{"formula": "Zr2BiCsO6", "sg": "P4/mmm, tetragonal", "xc": "SevenNet-l3i5 (machine-learned potential)", "lowest q = 0 optical phonon frequency ν_opt (minus sign if imaginary) [cm-1]": -166.3}
{"formula": "α-cristobalite-like carbon dioxide", "xc": "r2SCAN", "lowest q = 0 optical phonon frequency ν_opt (minus sign if imaginary) [cm-1]": 165.0}
{"formula": "Au2In5Sb7", "sg": "R3m, rhombohedral", "xc": "MACE-MPA-0 (machine-learned potential)", "lowest q = 0 optical phonon frequency ν_opt (minus sign if imaginary) [cm-1]": 11.02}
{"formula": "ordered PbGe0.5Si2.5", "sg": "Cm, monoclinic", "case": "in the unit cell of Sn2GeSi5", "xc": "PET-MAD-S 1.6 (machine-learned potential)", "lowest q = 0 optical phonon frequency ν_opt (minus sign if imaginary) [cm-1]": 42.40}
{"formula": "ordered GaSe0.75S0.25", "sg": "P3m1, trigonal", "xc": "SevenNet-l3i5+D3(BJ) (machine-learned potential)", "lowest q = 0 optical phonon frequency ν_opt (minus sign if imaginary) [cm-1]": 16.82}
{"formula": "Zr3S2Se4", "sg": "C2/m", "xc": "MACE-MPA-0+D3(BJ) (machine-learned potential)", "lowest q = 0 optical phonon frequency ν_opt (minus sign if imaginary) [cm-1]": 58.55}
{"formula": "In4GaSb5", "sg": "R3m", "xc": "PET-OMat-S (machine-learned potential)", "lowest q = 0 optical phonon frequency ν_opt (minus sign if imaginary) [cm-1]": 22.49}
{"formula": "LaY", "sg": "P-6m2", "case": "at 2 GPa", "xc": "PET-MAD-S 1.6 (machine-learned potential)", "lowest q = 0 optical phonon frequency ν_opt (minus sign if imaginary) [cm-1]": 63.35}
{"formula": "ordered Ga0.75Al0.25P", "sg": "P-4m2, tetragonal", "xc": "LDA", "lowest q = 0 optical phonon frequency ν_opt (minus sign if imaginary) [cm-1]": 82.28}
{"formula": "barium sulfide (BaS)", "sg": "P63/mmc, hexagonal", "case": "atoms initially in the NiAs-type arrangement", "xc": "LDA", "lowest q = 0 optical phonon frequency ν_opt (minus sign if imaginary) [cm-1]": 53.60, "orientationally averaged electronic relative permittivity εr,∞": 5.166, "directionally averaged long-wavelength refractive index": 2.273, "ne − no": 0.033, "lab value": "BaS (Fm-3m): refractive index = 2.155 (at 589 nm, 298 K); BaS (rock-salt, Fm-3m): electronic permittivity = 4.64"}
{"formula": "manganese(II) oxide (MnO)", "sg": "P42/mmc, tetragonal", "xc": "SevenNet-0 (machine-learned potential)", "remark": "not the ground state", "lowest q = 0 optical phonon frequency ν_opt (minus sign if imaginary) [cm-1]": 92.44}
{"formula": "VHf2NbO8", "sg": "Cmm2", "xc": "PET-OMat-S (machine-learned potential)", "lowest q = 0 optical phonon frequency ν_opt (minus sign if imaginary) [cm-1]": 65.08}